DFT results

- LaTe3 (Cmcm): r2SCAN+rVV10, corrected for spin-orbit coupling formation energy per atom -1.25 eV atom⁻¹